{"compound": "Cu6SnWSeS7", "space_group": "R3m, #160", "method": "r²SCAN", "mean atomic volume [Å³/atom]": 20.2}
{"compound": "BaLaAu2As2", "space_group": "P-3m1, #164", "system": "fixed BaLaNi2As2 cell", "method": "r²SCAN", "ab-plane electron-phonon resistivity at 300 K [micro-ohm cm]": 50.03, "phonon-limited electrical resistivity ρc at 300 K [micro-ohm cm]": 462.7, "electron-phonon coupling constant λ": 0.410, "300 K electron mean free path [nm]": 5.083}
{"compound": "Ba3Mg2As4", "space_group": "C2/m, #12", "method": "PET-MAD-S 1.6 (machine-learned potential)", "bulk modulus B0 [GPa]": 40}
{"compound": "RbKAuAs", "space_group": "P2_1/m, #11", "system": "(010) biaxial strain, ε = -2.25%", "method": "r²SCAN", "maximum first-shell bond length around rubidium [angstrom]": 4.196, "out-of-plane strain normal to (010) [%]": 2.464}